compound  symmetry  system  theory  remark  top zone-centre optical mode [cm⁻¹]  measured
W2Mo2Al3Pt  Cmm2  -  DFT (PBEsol)  without LO-TO splitting  379  -
ordered GaAs0.25Sb0.75  Pmm2  -  DFT (r2SCAN)  without LO-TO splitting  245  -
CsRhSe2  R3m  -  DFT (r2SCAN)  without LO-TO splitting  228  -
ordered ZnS0.5Te0.5  P3m1  +3% uniaxial deformation along [11-20]  DFT (PBEsol)  without LO-TO splitting  321  -
Y6Co4NiPd  I4/mmm  +1.2% uniaxial deformation along [100]  DFT (PBEsol)  without LO-TO splitting  201  -
Rb2PbSb2  Ibam  -  vdW-DF-C09  without LO-TO splitting  150  -
L1₂-ordered Pt3Ag  -  +1.6% uniaxial deformation along [001]  DFT (r2SCAN)  without LO-TO splitting  198  -
TiAl3-type Pd3In  -  +2% equibiaxial strain in (110)  DFT (PBEsol)  without LO-TO splitting  196  -
SrPdAuSi2  I-4m2  +2.4% uniaxial deformation along [110]  MACE-MPA-0 (machine-learned potential)  without LO-TO splitting  313  -
sulfuryl azide fluoride  Cc  P = 1.5 GPa  r2SCAN+D3(BJ)  without LO-TO splitting  2287  -
GeAsSe  Pnna  -  rVV10  without LO-TO splitting  295  -
Rb2AuBr  R-3m  -  SevenNet-l3i5 (machine-learned potential)  without LO-TO splitting  76  -
Cu2InMnSe4  I-42m  -  DFT (r2SCAN)  without LO-TO splitting  244  -
Co2NiAl  P4/mmm  P = 3 GPa  EAM (force field)  doubtful: it relaxed to a cell whose proportions differ from the given one's by over 8%; without LO-TO splitting  345  -
Sn3Pb5  P-43m  -  DFT (LDA)  without LO-TO splitting  152  -
ordered Sn0.5Si0.5O2  Cmmm  +1% uniaxial deformation along [001]  DFT (PBEsol)  without LO-TO splitting  824  -
BeZn2Te3  P3m1  P = 0.5 GPa  hybrid DFT (HSE06)  without LO-TO splitting  477  -
MnRuAl  P4/nmm  -  PET-OMat-S (machine-learned potential)  without LO-TO splitting  363  -
Cd2HgSe3  Cc  -1.5% equibiaxial strain in (001)  DFT (PBEsol)  without LO-TO splitting  194  -
Rb2TeBr4I2  I4/m  -  DFT (r2SCAN)  without LO-TO splitting  179  -
MgHg3SSe2Te  Cm  +2.4% biaxial strain in the (100) plane, other dimensions held  DFT (PBEsol)  without LO-TO splitting  292  -
In5AlP6  Pmm2  -  DFT (PBEsol)  without LO-TO splitting  411  -
Ba2LaNbO6  R-3  -  DFT (r2SCAN)  without LO-TO splitting  765  -
lonsdaleite (carbon)  -  relaxed from the hexagonal diamond structure  r2SCAN+rVV10  without LO-TO splitting  1329  C (diamond, Fd-3m): highest zone-centre phonon = 1332 cm⁻¹ (single crystal, T2g, Raman)